We ran DFT-r2SCAN on the (0001) surface of Pd3Se4 (R-3m) and found that its surface energy is 0.1 J/m2.

We ran DFT-r2SCAN on the (20-21) face of Mg7Zn4SnO12 (P3m1, no. 156) (remark: may be polar) and found that its surface energy is 0.7 J/m2.

When the (10-12) surface of La5CuBi3 (P63/mcm) is calculated with DFT-r2SCAN (remark: perhaps lowered by a distortion), the surface energy is 0.8 J/m2.

When the (001) face of Sr2La2MgTi3O12 (P1, no. 1) is calculated with DFT-r2SCAN, the surface energy is 1.3 J/m2.

When the (111) surface of elpasolite Rb2NaYF6 (Fm-3m) is calculated with DFT-r2SCAN, the surface energy is 0.5 J/m2.

When the (100) face of β-silver gallium oxide is calculated with DFT-r2SCAN, the surface energy is 1.0 J/m2.

When the (010) face of MgCoGa2 (Cmcm, no. 63) (spin-restricted) is calculated with DFT-r2SCAN, the surface energy is 1.0 J/m2.

When the (111) face of CNSOF5 (P-1, no. 2) is calculated with r²SCAN+rVV10, the surface energy is 0.1 J/m2.

When the (100) face of BaSrInNbO6 (F-43m, no. 216) is calculated with DFT-r2SCAN, the surface energy is 1.1 J/m2.

When the (10-12) surface of Sc2MnNi3 (P63/mmc) is calculated with DFT-r2SCAN, the surface energy is 1.9 J/m2.

We ran r²SCAN+rVV10 on the (001) surface of ThCr2Ge2C (P4/mmm) and found that its surface energy is 1.7 J/m2.

When the (011) face of Sc3PN (Cmcm, no. 63) is calculated with DFT-r2SCAN, the surface energy is 1.4 J/m2.

When the (331) face of Mg8Sn (Cmcm, no. 63) is calculated with DFT-r2SCAN, the surface energy is 0.6 J/m2.

We ran DFT-r2SCAN on the (30-31) surface of WC-type VN (P-6m2) and found that its surface energy is 3.3 J/m2.

When the (11-22) surface of Ta2Mn3Ru (P63/mmc) is calculated with DFT-r2SCAN, the surface energy is 2.6 J/m2.

When the (31-1) face of TiTaMo (C2/m, no. 12) is calculated with r²SCAN+rVV10, the surface energy is 3.0 J/m2.